freestanding Hf0.5Zr0.5O2 membrane with (111) faces and 3 cation layers, derived from the polar oIII polymorph (Pca2_1), c-axis polarization, plane-by-plane Hf/Zr alternation, top and bottom each with 4 × (2 F in place of one O) per 45 Å² cell | LDA on r²SCAN+rVV10 geometries (remark: not checked against measurements; it may have no barrier to the lower form; only metastable) | vacuum level at the polarization's positive face minus that at its negative face: 0.18 eV
freestanding ZrO2 membrane with (011) faces and 8 cation layers, derived from the polar oIII polymorph (Pca2_1), polarization along c, per 38 Å² cell: 4 H2O on each side, 1 H⁺ removed from the positive side and added to the negative side | r²SCAN+rVV10 (remark: not checked against measurements; some molecules are loosely bound and turn easily; sensitive to the arrangement of H) | vacuum level at the polarization's positive face minus that at its negative face: 0.93 eV